DFT results

HSE06-D3(BJ)//r²SCAN+rVV10 gives the reaction O-Zr(C5H5)(NMe2)2* + H2O → O-Zr(C5H5)(NMe2)(OH)* + HNMe2 (co-reactant's ligand exchange; following O-H* + ZrCp(NMe2)3 → O-Zr(C5H5)(NMe2)2* + HNMe2; the grafted Zr is bonded to two O and one OH of the surface) on monoclinic HfO$_2$(001) bearing 7.6 bridging OH per nm² (hydroxylated) (periodic cell with a 1.06 nm² cross section) (remark: not checked against measurements) an initial-state adsorption energy ΔE$_{ads}$ (negative if energetically favourable) of -0.86 eV, a reaction energy after byproduct desorption, relative to the separated reactants of -0.37 eV, an energy of reaction ΔE$_r$ at the most favourable site studied (reactants and products both separated) of -1.21 eV, a reaction energy from isolated reactants to adsorbed products (before desorption) of -1.19 eV and a desorption energy E$_{des}$ of the gaseous product of 0.81 eV.

RPBE//r²SCAN+rVV10 predicts that the etch step PF3(g) → F (on 1 Si) + PF2 (on 1 Ge) (PF3 breaking its P-F bond) on bare Si$_{0.5}$Ge$_{0.5}$(100) in the p(2×2) buckled-dimer reconstruction (periodic slab with a lateral area of 1.22 nm²) (remark: not checked against measurements; one random arrangement of the alloy) has a binding energy of the reactant to the surface (negative if bound) of -0.19 eV and a reaction energy ΔE$_r$ (product relative to isolated reactants) of -0.89 eV.

rev-vdW-DF2//r²SCAN+rVV10 predicts that the reaction O-H* + AlH3(NEtMe2) → O-AlH2(NEtMe2)* + H2 (first ligand exchange) on (101) face of α-cristobalite (SiO$_2$) bearing 4.9 single silanols (≡Si–OH) per square nanometre (periodic cell with a 1.63 nm² cross section) (remark: not checked against measurements) has an initial-state adsorption energy ΔE$_{ads}$ (negative if energetically favourable) of -0.84 eV, a reaction energy after byproduct desorption, relative to the separated reactants of -2.11 eV, a reaction energy from isolated reactants to adsorbed products (before desorption) of -2.19 eV and a desorption energy E$_{des}$ of the gaseous product of 0.08 eV.

rev-vdW-DF2//r²SCAN+rVV10 gives the etch step CH3F(g) → CH3 (on 1 S) + F (on 1 Zn) (CH3F breaking its C-F bond) on bare zinc-blende ZnS(110) (1.22 nm² cell) (remark: not checked against measurements) an initial-state adsorption energy E$_{ads}$ (negative values indicate binding) of -0.36 eV and a ΔE from the separated reactants to the product of -0.35 eV.

HSE06-D3(BJ)//r²SCAN+rVV10 gives the reaction O-InMe2* + H2O2 → O-InMe(OMe)* + H2O (oxidant's insertion; following O-H* + InMe3 → O-InMe2* + CH4; the grafted In is bonded to one O and one OH of the surface) on hydroxylated bixbyite In$_2$O$_3$(111) with 3.4 bridging OH/nm² (1.78 nm² slab cell) (remark: not checked against measurements) a binding energy before reaction (negative if bound) of -1.39 eV and an energy of reaction from isolated reactants to isolated products, at the best site identified of -3.28 eV.

r²SCAN+rVV10 predicts that the reaction O-H* + MgCp2 → O-Mg(C5H5)* + CpH (first ligand exchange) on hydroxylated α-Al$_2$O$_3$(0001) slab carrying 5.1 terminal OH and 5.1 bridging OH groups per square nanometre (periodic cell with a 1.37 nm² cross section) (remark: not checked against measurements; a ligand has slipped in that state; includes a rearrangement of the surface; other bonds change too) has an initial-state adsorption energy ΔE$_{ads}$ (negative if energetically favourable) of -1.52 eV.

rev-vdW-DF2//r²SCAN+rVV10 gives the reaction N-Zr(C5H5)(NMe2)2* + N2H4 → N-Zr(C5H5)(NMe2)(NHNH2)* + HNMe2 (co-reactant's ligand exchange; following N-H* + ZrCp(NMe2)3 → N-Zr(C5H5)(NMe2)2* + HNMe2; the grafted Zr is bonded to one NH of the surface) on β-Si$_3$N$_4$(0001) terminated with 6.0 NH$_2$ and 6.0 NH groups per nm² (periodic cell with a 1.50 nm² cross section) (remark: not checked against measurements) an initial-state adsorption energy ΔE$_{ads}$ (negative if energetically favourable) of -0.47 eV, a reaction energy after byproduct desorption, relative to the separated reactants of 0.01 eV, an energy of reaction ΔE$_r$ at the most favourable site studied (reactants and products both separated) of -0.48 eV, a reaction energy from isolated reactants to adsorbed products (before desorption) of -0.06 eV and a desorption energy E$_{des}$ of the gaseous product of 0.07 eV.

r²SCAN+rVV10 predicts that the etch step (*NH)(*O)Si(OH)2 + H2O(g) → (*O)Si(OH)3 + *NH2 (H2O breaking the Si-N back bond; once the site has reacted with 1 H2O) on amorphous Si$_2$N$_2$O with 1.7 × 10¹⁴ NH$_2$/cm², 3.4 × 10¹⁴ OH/cm² and 3.4 × 10¹⁴ NH/cm² (at the Si atom initially coordinated to three O at 1.62, 1.63 and 1.66 Å and one N at 1.71 Å, breaking the 1.71 Å bond, 1.18 nm² supercell) (remark: not checked against measurements; one patch of a glass that a learned potential made; one site of one small amorphous model; the surface is metastable, as it has a lower form) has a binding energy of the reactant to the surface (negative if bound) of -0.75 eV and a product energy relative to the separated reactants at the best site found of 0.68 eV.

HSE06-D3(BJ)//r²SCAN+rVV10 with a ωB97M-V cluster correction predicts that the etch step (*Ge)GeCl3 + HCl(g) → *GeH + GeCl4(g) (HCl breaking the last Ge-Ge back bond) on (111) surface of germanium with every outermost atom terminated by a single hydrogen atom (periodic slab with a lateral area of 1.25 nm²) (remark: not checked against measurements) has a binding energy of the reactant to the surface (negative if bound) of -0.24 eV, a reaction energy ΔE$_r$ (free reactants → free products) of 0.53 eV, a reaction energy from separated reactants to adsorbed products of 0.25 eV and a desorption energy of the gas-phase product of 0.28 eV.

rev-vdW-DF2//r²SCAN+rVV10 predicts that the ligand transfer F* + BBr3 → Br* + BFBr2, which hands Br to a top Zr atom (originally bonded to 5 F and 3 O) on fluorinated monoclinic ZrO$_2$($\bar{1}$11) surface at a F coverage of 18.0 nm⁻² (lateral cell area of 1.33 nm²) (remark: not checked against measurements; the starting site has a lower form; the surface is metastable, as it has a lower form) has an initial-state adsorption energy E$_{ads}$ (negative values indicate binding) of -0.36 eV, a reaction energy ΔE = E(separated products) − E(separated reactants) of -0.22 eV and a reaction energy from the separated reactants to the adsorbed products, before desorption of 0.15 eV.

r²SCAN+rVV10 predicts that the etch step COF2(g) → COF (on 1 P) + F (on 1 Ga) (COF2 breaking its C-F bond) on bare GaP(110) (1.25 nm² cell) (remark: not checked against measurements; the adsorbed state is a chemically bound adduct; the path starts from an adduct) has an initial-state adsorption energy E$_{ads}$ (negative values indicate binding) of -0.78 eV.

rev-vdW-DF2//r²SCAN+rVV10 predicts that the reaction O-In(acac)2* + H2O → O-In(OH)(acac)* + Hacac (co-reactant's ligand exchange; following O-H* + In(acac)3 → O-In(acac)2* + Hacac; the grafted In is bonded to one O and one OH of the surface) on hydroxylated rutile SnO2(110), with 4.7 terminal OH and 4.7 bridging OH per nm² (1.29 nm² cell) (remark: not checked against measurements; sensitive to the slab's thickness) has a binding energy before reaction (negative if bound) of -0.73 eV and an energy of reaction from isolated reactants to isolated products, at the best site identified of 0.35 eV.

ωB97M-V//r²SCAN+rVV10 gives the reaction PH3(g) → PH2* + H* (dissociative adsorption; PH2 goes to the Ga atom and H to the Sb atom) at two bonded surface atoms (bare Ga and bare Sb) on clean GaSb(110) (1.58 nm² cell) (remark: not checked against measurements) a binding energy before reaction (negative if bound) of -0.78 eV, a ΔE$_{rxn}$ from the separated reactants to the product of -0.05 eV and an energy of the product at the best site found, relative to the separated reactants of -0.44 eV.

r²SCAN+rVV10 gives the etch step CH3F(g) → CH3 (near the surface, with no covalent bond to it) + F (on 2 Mo) (CH3F breaking its C-F bond) on S-deficient monolayer MoS$_2$ lacking one in 16 of the top-layer S atoms (periodic slab with a lateral area of 1.40 nm²) (remark: not checked against measurements) a binding energy of the reactant to the surface (negative if bound) of -0.25 eV and a reaction energy ΔE$_r$ (product relative to isolated reactants) of 0.14 eV.

RPBE//r²SCAN+rVV10 gives the reaction GeH3SiH3(g) → GeH3* + SiH3* (dissociative adsorption) at neighbouring atoms of two dimers in one row (bare Si and bare Si) on otherwise H-terminated Si(001)-(2×1) (2.36 nm² slab cell) (remark: not checked against measurements) a binding energy before reaction (negative if bound) of 0.11 eV and an energy of the product at the best site found, relative to the separated reactants of -2.08 eV.

r²SCAN+rVV10 predicts that the reaction AsH3(g) → AsH2* + H* (dissociative adsorption; AsH2 goes to the Al atom and H to the Sb atom) at two bonded surface atoms (bare Al and bare Sb) on bare AlSb(110) surface (1.61 nm² slab cell) (remark: not checked against measurements) has a binding energy before reaction (negative if bound) of -0.79 eV, a ΔE$_{rxn}$ from the separated reactants to the product of -0.35 eV and an energy of the product at the best site found, relative to the separated reactants of -0.77 eV.

HSE06-D3(BJ)//r²SCAN+rVV10 gives the reaction O-H* + Ta(NMe2)5 → O-Ta(NMe2)4* + HNMe2 (first ligand exchange) on hydroxylated anatase TiO2(001), with 4.7 terminal OH per nm² (1.28 nm² cell) (remark: not checked against measurements; charge probably enters the slab's conduction band, so it's sensitive to the k-mesh and method) a binding energy before reaction (negative if bound) of -0.96 eV.

HSE06-D3(BJ)//r²SCAN+rVV10 gives the reaction SiH2(g) + NH2* → NH(SiH3)* (insertion in a surface bond) at a surface In atom on (0001) surface of InN, hydrogen-terminated away from the reaction site (3/4 ML H, with an H-terminated In neighbour, 1.30 nm² supercell) (remark: not checked against measurements; a structure isn't fully relaxed; the surface rearranged as it relaxed) a binding energy before reaction (negative if bound) of -3.95 eV and a ΔE$_{rxn}$ from the separated reactants to the product of -3.08 eV.

rev-vdW-DF2//r²SCAN+rVV10 predicts that the ligand transfer F* + AlH(CH3)2 → H* + AlF(CH3)2, which hands H to a top Al atom (originally bonded to 6 F) on α-AlF$_3$(01$\bar{1}$2) at its sixfold-coordinated site (lateral cell area of 1.92 nm²) (remark: not checked against measurements) has an initial-state adsorption energy E$_{ads}$ (negative values indicate binding) of -2.28 eV, a reaction energy ΔE = E(separated products) − E(separated reactants) of -0.08 eV, a reaction energy from the separated reactants to the adsorbed products, before desorption of -2.58 eV and a desorption energy (E$_{des}$) of the gas-phase product of 2.50 eV.

rev-vdW-DF2//r²SCAN+rVV10 gives the reaction Zn(C2H5)2(g) → ZnC2H5* + C2H5* (dissociative adsorption) at two atoms of one trimer (bare As and bare As) on clean InAs(111)B-2×2 (1.92 nm² cell) (remark: not checked against measurements) a binding energy before reaction (negative if bound) of -0.50 eV and a ΔE$_{rxn}$ from the separated reactants to the product of -1.03 eV.

rev-vdW-DF2//r²SCAN+rVV10 predicts that the reaction Mg(C5H5)2(g) + H* → MgC5H5* + C5H6(g) (exchange with a surface group; the molecule's C atom bonds to the surface group's H atom, and the rest of the molecule stays on the surface) at a surface N atom on hydrogen-covered AlN(000$\bar{1}$) (0.75 ML H coverage, 1.00 nm² surface cell) (remark: not checked against measurements) has a binding energy before reaction (negative if bound) of -0.90 eV, a reaction energy from separated reactants to adsorbed products, before desorption of -0.65 eV and an E$_{des}$ of the gaseous product of 0.58 eV.

r²SCAN+rVV10 predicts that the etch step *NH + HF(g) → F (on 1 Zr) + *NH-H (HF splitting its H-F bond; once the site has reacted with 1 HF) on adsorbate-free ZrN(100) (lateral cell area of 1.36 nm²) (remark: not checked against measurements) has an initial-state adsorption energy E$_{ads}$ (negative values indicate binding) of -1.34 eV and a ΔE from the separated reactants to the product of -2.22 eV.

HSE06-D3(BJ)//r²SCAN+rVV10 gives the reaction O-H* + AlMe2(OiPr) → O-AlMe(OiPr)* + CH4 (first ligand exchange) on hydroxylated wurtzite ZnO(10$\bar{1}$0) with 3.0 singly coordinated (terminal) OH, 3.0 bridging OH and 3.0 H$_2$O per nm² (1.34 nm² slab cell) (remark: not checked against measurements) a binding energy before reaction (negative if bound) of -2.17 eV, a net reaction energy including product desorption, from separated reactants to separated products of -1.82 eV, an energy of reaction from isolated reactants to isolated products, at the best site identified of -3.43 eV, a reaction energy from separated reactants to adsorbed products, before desorption of -2.08 eV and an E$_{des}$ of the gaseous product of 0.26 eV.

RPBE//r²SCAN+rVV10 gives the reaction Ga(CH3)3(g) → Ga(CH3)2* + CH3* (dissociative adsorption; Ga(CH3)2 goes to the N atom and CH3 to the Ga atom) at two bonded surface atoms (bare Ga and bare N) on clean GaN(10$\bar{1}$0) with one Sc atom substituted at the nearest same-type surface site not bonded to the reaction site (1.32 nm² slab cell) (remark: not checked against measurements) a binding energy before reaction (negative if bound) of -0.57 eV and a ΔE$_{rxn}$ from the separated reactants to the product of -1.15 eV.

r²SCAN+rVV10 gives the reaction SiH4 → SiH3* + H* (dissociative adsorption) on pristine Cu(110) surface (1.08 nm² slab cell) (remark: not checked against measurements) a binding energy before reaction (negative if bound) of -1.00 eV, a ΔE$_{rxn}$ from the separated reactants to the product of -1.18 eV and an energy of the product at the best site found, relative to the separated reactants of -1.68 eV.

RPBE//r²SCAN+rVV10 predicts that the ligand transfer F* + BBr3 → Br* + BFBr2, which hands Br to a top Zr atom (originally bonded to 6 F) on β-phase ZrF$_4$($\bar{1}$11) (lateral cell area of 1.80 nm²) (remark: not checked against measurements) has an initial-state adsorption energy E$_{ads}$ (negative values indicate binding) of 0.43 eV, a reaction energy ΔE = E(separated products) − E(separated reactants) of -0.25 eV, a reaction energy from the separated reactants to the adsorbed products, before desorption of 0.07 eV and a desorption energy (E$_{des}$) of the gas-phase product of -0.32 eV.

HSE06-D3(BJ)//r²SCAN+rVV10 predicts that the reaction PH3(g) → PH2* + H* (dissociative adsorption) at two bonded surface atoms (bare C and bare C) on otherwise H-passivated C(110) diamond surface (1.07 nm² slab cell) (remark: not checked against measurements) has a binding energy before reaction (negative if bound) of -0.29 eV and a ΔE$_{rxn}$ from the separated reactants to the product of -2.64 eV.

r²SCAN+rVV10 gives the etch step CHF3(g) → CHF2 (on 1 O) + F (on 1 Ga), with the surface's O-Ga parted (CHF3 breaking its C-F bond) on pristine amorphous InGaZnO$_4$ surface (lateral cell area of 1.16 nm²) (remark: not checked against measurements; one patch of a glass that a learned potential made) an initial-state adsorption energy E$_{ads}$ (negative values indicate binding) of -0.75 eV and a ΔE from the separated reactants to the product of -1.98 eV.

ωB97M-V//r²SCAN+rVV10 predicts that the reaction InCH3(g) + H* → InH(CH3)* (insertion in a surface bond) at a surface N atom on hydrogen-covered GaN(000$\bar{1}$) (0.75 ML H coverage, 1.05 nm² surface cell) (remark: not checked against measurements) has a binding energy before reaction (negative if bound) of -1.23 eV and a ΔE$_{rxn}$ from the separated reactants to the product of -0.92 eV.

RPBE//r²SCAN+rVV10 gives the ligand transfer F* + AlCl(CH3)2 → Cl* + AlF(CH3)2, which hands Cl to a top In atom (originally bonded to 6 F; already with 1 Cl in place of as many F) on (01$\bar{1}$2) surface of InF$_3$ (lateral cell area of 1.17 nm²) (remark: not checked against measurements) an initial-state adsorption energy E$_{ads}$ (negative values indicate binding) of -1.18 eV.

RPBE//r²SCAN+rVV10 gives the reaction Cu(acac)2 → Cu(acac)* + acac* (dissociative adsorption) on bare Ir(111) (1.02 nm² cell) (remark: not checked against measurements; a bond of the adsorbed molecule has already changed) a binding energy before reaction (negative if bound) of 0.55 eV.

HSE06-D3(BJ)//r²SCAN+rVV10 gives the reaction NH3(g) → NH2* + H* (dissociative adsorption; NH2 goes to the In atom and H to the N atom) at two bonded surface atoms (bare In and bare N) on bare GaN(10$\bar{1}$0) surface (1.32 nm² slab cell) (remark: not checked against measurements) a binding energy before reaction (negative if bound) of -1.69 eV and a ΔE$_{rxn}$ from the separated reactants to the product of -2.11 eV.